{"formula": "SiGe2N4", "sg": "No. 122", "xc": "WC", "remark": "doubtful: it includes the strain energy of another functional's geometry", "ΔE_mix vs. I-43d Si3N4 and I-43d Ge3N4 [meV/atom]": -4.462}
{"formula": "ordered Si2.5Ge0.5N4", "sg": "No. 82", "xc": "r²SCAN", "remark": "doubtful: it includes the strain energy of another functional's geometry", "ΔE_mix vs. I-43d Si3N4 and I-43d Ge3N4 [meV/atom]": 4.437}